First-principles data

[GFN1-xTB (tight binding)] ordered Sn0.2Si0.8C in I-4, no. 82, P_C center (next to 4 Si), 1 out of 20: calculated widest DOS gap near the Fermi level EF = 1.864 eV, calculated energy separation between the highest filled and lowest empty states = 0.000 eV
[PET-OMat-S (machine-learned potential)] TiNiSi2 in Pmmn, no. 59: wavenumber of the lowest-lying optical phonon at the Brillouin zone centre (negative if imaginary) = 128.3 cm⁻¹
[PBE] ordered Sc0.75In0.25N in R-3m, no. 166, Vac_Sc× center (site 2 of 2), vs. pure elements, 32 atoms/cell (remark: doubtful: it includes the strain energy of another functional's geometry): formation enthalpy = 9.49 eV
[PBE] ordered AsSbSe0.5Te2.5 in Cm, no. 8, I_Te center (site 3 of 5), 1 out of 15: lattice parameter a = 7.331 Å, b = 4.183 Å, cell length c = 20.33 Å, mean dopant–neighbour distance over the 6 closest atoms = 3.248 Å, change in average atomic volume = 0.952 %
[PBE] BiAsAl2O6 in Pm, no. 6: volume per atom = 11.7 Å³/atom
[PBE] ordered In0.25Al0.75P0.5As0.5 in Pm, no. 6, Sn_P center (next to 3 Al and 1 In), biaxial ε∥ = +2.4% in (001) (parent hex. {0001}), 1/8 substitution: lattice parameter a = 7.014 Å, b = 4.143 Å, cell length c = 7.171 Å, mean dopant–neighbour distance over the 4 closest atoms = 2.688 Å, change in average atomic volume = 0.791 %
[r2SCAN] YScInN3 in Imm2, (010) surface, 7.1 Å film: conduction band minimum below the vacuum level = 2.35 eV
[PET-MAD-S 1.6 (machine-learned potential)] LiAgPdH2 in Cmcm, no. 63: VRH shear modulus G = 21.23 GPa, Young's modulus (Voigt–Reuss–Hill average) = 57.33 GPa, highest phonon frequency at q = 0 for the cell used in the calculation = 1623 cm⁻¹, mixing enthalpy with respect to I4/mmm Li2PdH2 and I4/mmm Ag2PdH2 = -4.972 meV/atom, Poisson's ratio (Hill) = 0.350, longitudinal sound speed in the polycrystalline material = 3.660 km s⁻¹
[r2SCAN] ferroelectric LiTaO3 (remark: doubtful: two programs disagree under PBEsol): cell length c = 13.81 Å [experimental value: a = 5.154, c = 13.783 Å (single crystal)]
[LDA] TlBiSeTe in R3m, no. 160: wavenumber of the lowest-lying optical phonon at the Brillouin zone centre (negative if imaginary) = 51.38 cm⁻¹
[PBEsol] ZrNb3C4 in R-3m, no. 166, N_C center (next to 6 Nb), 1 out of 16: ΔE_sub = -1.33 eV
[vdW-DF-cx] AlB2-type MnB2, Ni_Mn center, 1 out of 8: density of states within about 0.4 eV of the Fermi energy = 0.366 states/eV per atom, spin polarization near the Fermi level = 23.41 %, cell spin magnetic moment = 2.869 Bohr magnetons, largest on-site spin moment = 2.176 Bohr magnetons
[r²SCAN+D3(BJ)] In4Al2Se3S3 in Cm, no. 8 (remark: doubtful: it includes the strain energy of another functional's geometry): formation enthalpy = -0.73 eV/atom
[WC] CuAlH4 in Cmmm, no. 65, (100) slab, thickness t = 11.8 Å: work function = 4.25 eV
[PBEsol] NaBiS2 in Fdd2, no. 43: lattice parameter a = 7.948 Å, b = 11.62 Å, cell length c = 7.951 Å, density = 5.356 g/cm3, average distance from each atom to its closest neighbor = 2.756 Å, min. internuclear distance = 2.738 Å
[PBEsol] In3Ga2P4As in Imm2, (010) surface, 4.1 Å film: ionisation energy = 5.03 eV
[PBEsol] ordered Ge0.9Si0.1 in R3m, no. 160, In_Ge center (site 4 of 9), 1 out of 36 (remark: doubtful: it includes the strain energy of another functional's geometry): ΔE_sub = 0.79 eV
[PBE] Fe2CoNi in P4/mmm, no. 123, (110) slab, thickness t = 8.2 Å: net magnetization = 2.00 μB/atom
[PBE] Ag2CuAl in P3m1, no. 156 (remark: doubtful): average band velocity magnitude at EF = 9.529 10⁵ m/s
[PBE] LaLuO3 in P3m1, no. 156, (11-20) slab, thickness t = 5.6 Å: conduction band minimum below the vacuum level = 1.50 eV
[LDA] NiZnInSb in P3m1, no. 156, (11-20) slab, thickness t = 6.4 Å: calculated bandgap = 0.00 eV
[CHGNet 0.3.0 (machine-learned potential)] aragonite-type SrCO3, (001) slab, thickness t = 4.2 Å: surface energy = 0.42 J/m²
[PBEsol] TaWAl6 in P4/mmm, neutral W-on-Ta antisite, 32-atom cell (remark: doubtful: the cells may differ in a second way, such as a distortion that only some of them made, so their differences needn't come from the stated change): largest host-atom relaxation distance = 0.151 Å
[PBEsol] ordered Ga0.2Al0.8P in I-4, no. 82: formation enthalpy = -0.54 eV/atom